Computed values

* hydrated C3H3N2⁻ ion in solution, singlet; ligand, in any protonation state: imidazole: ωB97M-V/SMD//B3LYP-D4 with 12 explicit outer waters average net IAO charge on all outer waters combined -0.36 e
* BaTiO3 perovskite (2 Y_Ba + 1 Ba vacancy per 8 f.u.), lowest-energy config. found, stress = 0, SG P4mm, pseudocubic a ≤ b ≤ c: LDA (remark: not checked against measurements; functionals give different forms of the perovskite cell; includes local shifts around the defects) average polar displacement of Ti along a 0.000 Å, average polar shift of Ti in the b direction 0.000 Å, polar displacement parallel to c averaged over titanium sites 0.251 Å
* electron-impact cracking of NbI5 gas to NbI4⁺ + I + 2e⁻: ωB97M-V//ωB97X-D3(BJ) (remark: not checked against measurements) 0 K thermochemical threshold energy 8.44 eV
* amorphous Al2O3 with 7.2 OH per nm², reaction Mo(CO)6 → Mo(CO)5* + CO at a full inhibitor layer of butanoic acid (bound by nPrCOOH + OH* → C4H7O2* + H2O; 4.5 per nm²), 1.11 nm² cell, gas at 10 Pa: transition-state theory on optB88-vdW//r2SCAN+rVV10 (remark: not checked against measurements; a surface atom is drawn up, over an unknown barrier; from a constrained structure, not a true saddle; one patch of a glass that a learned potential made; the slab has a lower form; with estimated vibrations) log10[k(250 °C)/s⁻¹] for the adsorbed precursor state reacting -35.8
* the gas-phase dissociative electron attachment e⁻ + CrO2Cl → CrO2 + Cl⁻: r2SCAN-D4//ωB97X-D3(BJ) (remark: not checked against measurements; the double hybrid and the other functionals disagree) 0 K thermochemical threshold energy 0.51 eV
* otherwise hydrogen-terminated Si(111) surface, band of the antisymmetric Ge-H stretch of GeH3 bonded to Si (2 modes per cell) at the reacting site after the step GeH4(g) → GeH3* + H* (at two neighbouring top atoms (bare Si and bare Si)), simulation cell of 1.2 nm²: PBEsol (remark: not checked against measurements; the product may have lower forms) infrared intensity I⊥ (per cell, field perpendicular to the surface plane) 8.0 km/mol
* amorphous In2O3, O atom (bonded to 4 In; 3.13 Å from the defect) (the higher in coupling of 2 such) at an O vacancy holding two H (charge 0; as two H on metals; the missing O was bonded to 4 In; nearest metals In at 1.8 Å, In at 2.4 Å, In at 2.5 Å, In at 3.1 Å and In at 3.7 Å): r2SCAN (remark: such values missed their lab check; a learned potential made the glass) NQCC C_Q for ¹⁷O 1.96 MHz, quadrupolar asymmetry parameter ηQ 0.57
* clean Ru(0001) surface, bis(2,4-dimethylpentadienyl)ruthenium adsorbed on a full inhibitor layer of (dimethylamino)trimethylsilane (bound by SiMe3(NMe2) → SiC5H14N* + ½ H2; 1.9 per nm²), less one molecule per cell,, 1.57 nm² supercell, gas pressure 10 Pa: transition-state theory on rev-vdW-DF2//r2SCAN+rVV10 (remark: not checked against measurements; the inhibitors move aside, over an unknown barrier; with estimated vibrations) log10 of the equilibrium fractional coverage by the intact molecule at 250 °C, ignoring reactions 0.0